RPBE//r²SCAN+rVV10 gives the ligand transfer F* + SiHCl3 → Cl* + SiHFCl2, which hands Cl to a top Zn atom (originally bonded to 4 F and 1 O) on surface-fluorinated wurtzite ZnO(10-10), θ(F) = 11.9 nm⁻² (periodic surface cell, 1.34 nm² in area) (remark: not checked against measurements; the surface is metastable, as it has a lower form) a pre-reaction adsorption energy, negative for a bound state of 0.38 eV.
ωB97M-V//r²SCAN+rVV10 gives the reaction O-H* + Ta(NtBu)(NEt2)3 → O-Ta(NtBu)(NEt2)2* + HNEt2 (first ligand exchange) on hydroxylated alpha-Al2O3 (0001) surface with 15.3 bridging OH groups per square nanometre (slab model with a 1.37 nm² lateral cell) (remark: not checked against measurements) an adsorption energy prior to reaction, negative for binding of -1.38 eV, a ΔE_rxn from the separated reactants to the separated products of -1.05 eV, a reaction energy from separated reactants to separated products, best site found of -2.04 eV and a reaction energy to the adsorbed product state, referenced to the separated reactants, before desorption of -0.46 eV.
HSE06-D3(BJ)//r²SCAN+rVV10 with a CCSD(T) cluster correction gives the etch step (*NH)SiF(CH3)2 + HCl(g) → *NH2 + SiClF(CH3)2(g) (HCl breaking the last Si-N back bond) on single-silanol-terminated (101) surface of α-cristobalite SiO2 with a hydroxyl density of 4.9 nm⁻² (simulation box with 1.63 nm² in-plane area) (remark: not checked against measurements; a proton is already shared or passed in the adsorbed state) a pre-reaction adsorption energy (negative = favorable) of -0.47 eV.
rev-vdW-DF2//r²SCAN+rVV10 predicts that the reaction PCl3(g) → PCl2* + Cl* (dissociative adsorption) at neighbouring atoms of two dimers in one row (bare Si and bare Si) on otherwise H-covered Si(001)-2×1 (2.36 nm² cell) (remark: not checked against measurements) has an adsorption energy prior to reaction, negative for binding of -1.24 eV and an E_rxn (product vs. separated reactants) of -3.24 eV.
rev-vdW-DF2//r²SCAN+rVV10 gives the etch step (*Ge)2(*GeH)Ge• + CF4(g) → (*Ge)2(*GeH)GeF + CF3(g) (the dangling bond taking F from CF4) on Ge(100)-(2×1), with one H on each dimer atom (1.28 nm² cell) (remark: not checked against measurements) a pre-reaction adsorption energy (negative = favorable) of -0.16 eV, a ΔE (separated reactants → separated products) of 0.73 eV, an E(adsorbed products) − E(separated reactants) of 0.60 eV and a desorption energy of the gas-phase product of 0.13 eV.
HSE06-D3(BJ)//r²SCAN+rVV10 gives the reaction AsH2C(CH3)3(g) + Cl* → AsHC(CH3)3* + HCl(g) (exchange with a surface group; the molecule's H atom bonds to the surface group's Cl atom, and the rest of the molecule stays on the surface) at a surface Ga atom on otherwise clean A-face GaAs(111) in the 2×2 reconstruction (adjacent As-H group, surface supercell of 1.66 nm²) (remark: not checked against measurements) an adsorption energy prior to reaction, negative for binding of -1.22 eV, a ΔE_rxn from the separated reactants to the separated products of 0.67 eV, a reaction energy to the adsorbed product state, referenced to the separated reactants, before desorption of 0.39 eV and a desorption energy of the gaseous product of 0.28 eV.
HSE06-D3(BJ)//r²SCAN+rVV10 with a CCSD(T) cluster correction gives the etch step (*N)2Si(OH)2 + HF(g) → (*N)SiF(OH)2 + *NH (HF breaking the Si-N back bond; once the site has reacted with 1 H2O; the site also has a dative bond to *NH2) on β-Si3N4(0001) with 6.0 NH2 and 6.0 NH per nm² (1.50 nm² cell) (remark: not checked against measurements) a pre-reaction adsorption energy (negative = favorable) of -0.72 eV.
r²SCAN+rVV10 predicts that the reaction GeH4(g) → GeH3* + H* (dissociative adsorption) at two neighbouring atoms of a step's edge (bare C and bare C) on otherwise H-covered 4H-SiC(0001) with bilayer steps (2.62 nm² cell) (remark: not checked against measurements) has an adsorption energy prior to reaction, negative for binding of -0.22 eV and an E_rxn (product vs. separated reactants) of -3.59 eV.